Computed values

Formula  Space group  Case  Theory  Remark  Formation energy [eV]
K2SnSeTe  P-1  neutral Sn-on-Se antisite, 30-atom cell, from the pure elements  HSE06 hybrid DFT  doubtful: it includes the strain energy of another functional's geometry  3.55
ScGe2TaO8  I-4  neutral Ta-on-Ge antisite (site 1 of 2), 24-atom cell, from the pure elements  r2SCAN meta-GGA  -  -2.34
ordered In0.5Ga0.5Sb  C222  neutral Ga monovacancy (site 1 of 2), supercell size: 36 atoms, reference: pure elements  DFT (PBEsol)  -  0.64
Ca2AgIn8  P4/mmm  neutral Ag monovacancy, supercell size: 44 atoms, reference: pure elements  rev-vdW-DF2  doubtful: it includes the strain energy of another functional's geometry  0.15
Y8As3Te4Se  R-3m  neutral Y monovacancy (next to 3 As and 3 Te), supercell size: 32 atoms, reference: pure elements  SevenNet-l3i5 (machine-learned potential)  -  1.75
ordered ZnS0.125Te0.875  R3m  neutral Te monovacancy (site 6 of 7), supercell size: 48 atoms, reference: pure elements  r2SCAN meta-GGA  doubtful: the cells may differ in a second way, such as a distortion that only some of them made, so their differences needn't come from the stated change  3.31
Al2TaNbO8  C2  neutral Al vacancy (site 1 of 2), 24-atom cell, from the pure elements  TPSS  doubtful: it includes the strain energy of another functional's geometry  12.00
SrRhGeSi2  I4mm  neutral Rh monovacancy, supercell size: 25 atoms, reference: pure elements  HSE06 hybrid DFT  doubtful: it includes the strain energy of another functional's geometry  3.49